First-principles data

TaSiC2 (P3m1) / GGA-PBEsol / electronic DOS in a window of about ±0.4 eV centered on the Fermi energy: 0.240 states/eV per atom